At the level of a mean-field microkinetic model on RPBE//rev-vdW-DF2 (worse than guessing on published processes), thermal (plasma-free) ALD of Mo on Mo(110), Mo(CO)6 + NH3 chemistry (doses: 10 Pa for 2 s then 100 Pa for 10 s, with 5 s purges) (remark: this model missed its lab check; the model has no sink for the precursor's carbon, so any that stays limits growth; saturation is unsure, as dense layers rebuild the surface; unlimited, CVD-like growth from an endless supply of gas, with solid C favoured) shows a net areal density of Mo atoms added per cycle at 400 °C of 860 atoms/nm².

According to a mean-field microkinetic model on optB88-vdW//rev-vdW-DF2 (worse than guessing on published processes), thermal ALD of MoSi2 on Si-terminated hexagonal MoSi2(10-11) from Mo(C6H6)2, then Si2H6 (doses: 10 Pa for 2 s then 100 Pa for 10 s, with 5 s purges) (remark: this model missed its lab check; the model has no sink for the precursor's carbon, so any that stays limits growth; no growth of MoSi2, with solid SiC favoured; that may be false, as this functional puts deposition too far uphill; not yet steady) has a net areal density of Mo atoms added per cycle at 300 °C of 0.012 atoms/nm² and a net areal density of Si atoms added per cycle at 300 °C of 0.024 atoms/nm².

At the level of a mean-field microkinetic model on optB88-vdW//rev-vdW-DF2 (worse than guessing on published processes), thermal ABC-type ALD of Mo5Si3 (A = MoF6, B = SiCl4, C = H2) on Si-terminated Mo5Si3(110) (doses: 10 Pa for 2 s then 100 Pa for 10 s then 100 Pa for 10 s, with 5 s purges) (remark: this model missed its lab check; saturation is unsure, as dense layers rebuild the surface; no growth of Mo5Si3, with solid MoF3 favoured; that may be false, as this functional puts deposition too far uphill) shows a net areal density of Mo atoms added per cycle at 100 °C of 0.00 atoms/nm² and a net areal density of Si atoms added per cycle at 100 °C of 0.00 atoms/nm².